Calculated properties

r2SCAN meta-GGA run on monoclinic Nb₃VTa₂C₆ (C2/m, No. 12), (100)-plane biaxial strain: +1.5% finished: volume = 11.2 Å^3/atom